compound  case  functional  remark  isotropic ¹⁷⁷Hf hyperfine coupling a [MHz]  axial ¹⁷⁷Hf hyperfine coupling b (A∥ = a + 2b) [MHz]
m-HfO₂  substitutional As on the Hf site, charge 0, spin 1/2, about C1 symmetry, nucleus: Hf with 7 O at 2.03 to 2.24 Å, 3.69 Å from the atom with the most spin  DD-PBE0 on HSE06 geometries  this charge is never the stable one; the isotropic part lacks core polarization  12.2  1.56